First-principles data

Q: What does r2SCAN give for the (110) surface of MnCo4Ga5 (P4/mmm) (5.9 Å film) (remark: doubtful: the cell isn't fully relaxed)?
A: The density of states within about 0.2 eV of the Fermi level is 0.546 states/eV per atom, the spin polarisation near the Fermi level is -17.98 % and the largest spin moment on one atom is 4.119 μB.

Task: estimate the SG4 result for a (100)-oriented surface of TiMo8 (C2/m, monoclinic) (t_film = 18.0 Å).
Answer: density of states within about 0.2 eV of the Fermi level 0.662 states/eV per atom

Q: What does r²SCAN+SOC give for a (10-10)-oriented surface of BaZn (P63/mmc, hexagonal) (t_film = 12.0 Å)?
A: The density of states within about 0.2 eV of the Fermi level is 0.857 states/eV per atom.

Task: estimate the HSE06 result for a (100) film of YPd2Au8 (about 7 Å thick (on the ordered crystal's own axes)) (remark: doubtful).
Answer: density of states within about 0.2 eV of the Fermi level 0.302 states/eV per atom

Q: What does PBEsol give for Zr4InGeN2 (P-6m2, hexagonal)?
A: The density of states within about 0.2 eV of the Fermi level is 0.424 states/eV per atom, the shear modulus (Hill average) is 81.67 GPa, the Young's modulus (Hill average) is 208.4 GPa, the elastic constant C11 is 245.8 GPa, the elastic constant C12 is 87.34 GPa and the elastic constant C13 is 122.1 GPa.

Task: estimate the HSE06 result for a (001)-oriented surface of FeB-type ZrGe (t_film = 10.7 Å).
Answer: density of states within about 0.2 eV of the Fermi level 0.371 states/eV per atom

Q: What does optPBE-vdW give for a (001)-oriented surface of SrNi2Ga2 (Fddd, orthorhombic) (t_film = 9.4 Å)?
A: The density of states within about 0.2 eV of the Fermi level is 0.670 states/eV per atom.

Task: estimate the r²SCAN+SOC result for a (111)-oriented surface of L12 VPd3 (t_film = 4.4 Å).
Answer: density of states within about 0.2 eV of the Fermi level 0.788 states/eV per atom, largest spin moment on one atom 2.043 μB and largest orbital moment on one atom, in size 0.020 μB

Q: What does PBEsol give for a (010)-oriented surface of La2CoAg (P21/m, monoclinic) (t_film = 11.1 Å)?
A: The density of states within about 0.2 eV of the Fermi level is 0.951 states/eV per atom.

Q: What does PBEsol give for a (0001)-oriented surface of Sc3Rh2 (P-3m1, trigonal) (t_film = 11.0 Å) (remark: doubtful)?
A: The density of states within about 0.2 eV of the Fermi level is 0.782 states/eV per atom.

Q: What does PBEsol give for YPt2Cu (I4/mmm)?
A: The density of states within about 0.2 eV of the Fermi level is 0.321 states/eV per atom, the mean Fermi velocity is 6.530 10⁵ m/s, the shear modulus (Hill average) is 54.77 GPa, the Young's modulus (Hill average) is 147.5 GPa, the elastic constant C11 is 199.1 GPa and the elastic constant C12 is 139.1 GPa.

Q: What does HSE03 give for the (010) surface of Co2Ag3Al3 (Cm) (5.7 Å film)?
A: The density of states within about 0.2 eV of the Fermi level is 0.257 states/eV per atom, the spin polarisation near the Fermi level is 0.97 % and the largest spin moment on one atom is 1.964 μB.

Q: What does HSE06 give for a (100)-oriented surface of Sr2Pt2In (C2/c, monoclinic) (t_film = 5.0 Å) (remark: doubtful)?
A: The density of states within about 0.2 eV of the Fermi level is 0.502 states/eV per atom.

Task: estimate the optB86b-vdW result for a (101)-oriented surface of CrCo5Ga4 (P4/mmm, tetragonal) (t_film = 8.3 Å).
Answer: density of states within about 0.2 eV of the Fermi level 0.842 states/eV per atom, spin polarisation near the Fermi level 18.01 % and largest spin moment on one atom 1.377 μB

Q: What does PBEsol give for a (100) surface slab of SrMnRhGe2 (thickness ~8 Å, Fe replacing the outermost Mn atoms)?
A: The density of states within about 0.2 eV of the Fermi level is 0.599 states/eV per atom, the spin polarisation near the Fermi level is -16.61 % and the largest spin moment on one atom is 2.769 μB.

Q: What does LDA give for the (100) surface of Co2Cu5 (Immm) (6.1 Å film) (remark: doubtful)?
A: The density of states within about 0.2 eV of the Fermi level is 1.118 states/eV per atom and the spin polarisation near the Fermi level is -75.86 %.

Task: estimate the HISS result for the (100) surface of NbRh2Zn (I4/mmm) (8.1 Å film).
Answer: density of states within about 0.2 eV of the Fermi level 0.470 states/eV per atom

Task: estimate the HSE06 result for a (100)-oriented surface of PdAuAg4 (C2/m, monoclinic) (t_film = 17.0 Å).
Answer: density of states within about 0.2 eV of the Fermi level 0.220 states/eV per atom

Q: What does r²SCAN+SOC give for a (100)-oriented surface of Zr2Ta3Ge4 (P21/c, monoclinic) (t_film = 13.0 Å)?
A: The density of states within about 0.2 eV of the Fermi level is 0.392 states/eV per atom.

Q: What does r2SCAN give for CaMgAu4In2 (R-3m, rhombohedral)?
A: The density of states within about 0.2 eV of the Fermi level is 0.295 states/eV per atom.

Q: What does HSEsol give for TaSnSSe3 (Pm, monoclinic)?
A: The density of states within about 0.2 eV of the Fermi level is 0.328 states/eV per atom.

Task: estimate the HSEsol result for a (110)-oriented surface of V3Mo (Cmcm, orthorhombic) (t_film = 4.9 Å).
Answer: density of states within about 0.2 eV of the Fermi level 0.636 states/eV per atom

Task: estimate the BEEF-vdW result for the (11-20) surface of Hf2S (P63/mmc) (10.0 Å film).
Answer: density of states within about 0.2 eV of the Fermi level 0.549 states/eV per atom

Task: estimate the HISS result for SrPd2In (P63/mmc, hexagonal).
Answer: density of states within about 0.2 eV of the Fermi level 0.404 states/eV per atom

Task: estimate the r2SCAN result for Mg8Bi (I4/mmm, tetragonal).
Answer: density of states within about 0.2 eV of the Fermi level 0.381 states/eV per atom

Task: estimate the HSE12 result for a (010)-oriented surface of Nb2Ni2GeSi (Pmc21, orthorhombic) (t_film = 14.2 Å).
Answer: density of states within about 0.2 eV of the Fermi level 0.446 states/eV per atom

Task: estimate the vdW-DF3-opt2 result for a (0001) surface slab of V2Ru (t_film ≈ 13 Å, surface ∥ parent {111}_cubic).
Answer: density of states within about 0.2 eV of the Fermi level 0.944 states/eV per atom

Q: What does WC give for Ti3Ge2 (P4/mbm, tetragonal)?
A: The density of states within about 0.2 eV of the Fermi level is 0.884 states/eV per atom.

Q: What does PBEsol give for the (100) surface of PuPt2Si2 (P4/nmm) (8.4 Å film) (remark: not the ground state)?
A: The density of states within about 0.2 eV of the Fermi level is 2.192 states/eV per atom, the spin polarisation near the Fermi level is 80.34 % and the largest spin moment on one atom is 5.096 μB.

Q: What does BEEF-vdW give for a (001) surface slab of Ag4Cu (~11 Å thick ({103} of the parent tetragonal lattice), outermost Ag replaced by Pd)?
A: The density of states within about 0.2 eV of the Fermi level is 0.343 states/eV per atom.

Task: estimate the PBEsol result for a (010)-oriented surface of In2CrTeO8 (Cmmm, orthorhombic) (t_film = 10.3 Å).
Answer: density of states within about 0.2 eV of the Fermi level 0.307 states/eV per atom, spin polarisation near the Fermi level 95.73 % and largest spin moment on one atom 1.860 μB

Q: What does LDA give for a (110)-oriented surface of Ga-III (I4/mmm, tetragonal) (t_film = 10.0 Å) (remark: doubtful)?
A: The density of states within about 0.2 eV of the Fermi level is 0.555 states/eV per atom.